Formula  System  Method  Remark  Core-level Ir 4f7/2 binding energy (from the Fermi level, calibrated to one measured line) [eV]  Core-level Ir 4f7/2 binding-energy shift (relative to the substrate's own line) [eV]  Initial-state part of the Ir 4f7/2 shift (relative to the substrate's own line) [eV]  Final-state (screening) part of the Ir 4f7/2 shift (relative to the substrate's own line) [eV]
clean Ir(111)  surface Ir atom (bonded to 9 Ir, and to C and B of the adsorbate; 0.2 Å above the adsorbate-free surface's top heavy atom) beside reacted BMe3 (split into C2H6B (on Ir) and CH3 (on Ir)), coverage 0.98 per nm²  r2SCAN ΔSCF on r2SCAN+rVV10 geometries  its lab check passed, but had no case like this; other products may be lower  60.56  -0.25  -0.43  0.18